ZnMgNBr in R3m, No. 160, at 1 GPa | r2SCAN+D3(BJ) | calculated band gap: 1.80 eV